formula	symmetry	functional	result
In3AsSe3	Pmn21	GW (G0W0 from r2SCAN)	computed direct gap E_g^dir 1.22 eV; QP weight at the VBM 0.73; quasiparticle weight at the conduction band minimum 0.78; bandgap calculated with spin–orbit coupling (SOC) 1.20 eV; computed smallest same-k valence-to-conduction gap with SOC 1.22 eV
BaAg2GeSe4	I222	r2SCAN+rVV10 shifted to the HSE06 gap	computed absorption threshold measured from the band-gap energy 1.32 eV; lowest photon energy with direct absorption coefficient α_dir ≥ 10 μm⁻¹ 2.92 eV; optical absorption coefficient for vertical transitions at a wavelength of 589 nm 0.73 per μm; ideal solar cell efficiency for a 0.5 μm thick absorber with direct absorption only 10.6 %
La6Ni4RuAl3Sn	P-6m2	DFT (r2SCAN)	ρ × λ (worst axis) 41.1 ×10⁻¹⁶ Ω m²
Ca2PdGe3	#191	DFT (r2SCAN)	g(E_F) 0.21 per eV per atom
YSiBO5	#152	DFT (r2SCAN)	energy spacing of the two uppermost valence bands 0.96 eV
Na2CuP2O7	C2/c	DFT (r2SCAN)	effective hole mass along a direction 10° from the a axis 16 m0; effective mass of holes in the b direction 33 m0; m* of holes at 10° from the normal to (001) 43 m0
orthorhombic VO(SO4)·5H2O	-	r2SCAN+U+rVV10	E_form -1.36 eV/atom
Tl2NbOCl5	#107	r2SCAN+rVV10	energy spacing of the two uppermost valence bands 0.04 eV
BiScO3	Pnma	DFT (r2SCAN)	electron effective mass for density of states calculations 0.57 m0; effective density of states in the conduction band at 300 K 1.1e+19 cm⁻³; spacing of the two lowest CBs 0.57 eV; hole eff. mass 3.7 m0; density of states effective mass of holes 3.9 m0; N_v at 300 K 2e+20 cm⁻³
Nb3Mn8Si	#156	DFT (r2SCAN)	Nb 4d projected DOS at the Fermi level (states/eV per Nb atom) 0.86; Mn 3d projected DOS at the Fermi level (states/eV per Mn atom) 0.65; Si 3p projected DOS at the Fermi level (states/eV per Si atom) 0.16
Sr5YS6	#12	r2SCAN+rVV10	lightness (L*) 36; a* value -2; CIELAB b* -10; chroma (C*_ab) 10
CaTiF5	#15	r2SCAN+U	rigidity modulus 30.8 GPa; Young modulus 81.7 GPa; Poisson's coefficient ν 0.32; D_calc 2.90 g cm⁻³; inverse volume compressibility 77.3 GPa; universal anisotropy index A^U 5.1